Simulation summary

At the r2SCAN level, O vacancy close to the Ge(001)/HfO2 interface (depth 5.8 Å in a-HfO2 from interface 2, the lower face of Ge(001), with 4 Hf nearest neighbours) (remark: one site in one model; shallow levels aren't counted; includes a wider rearrangement of the stack; a lower structure may be missing) shows a charge state of lowest formation energy over the whole Ge band gap of 2 e.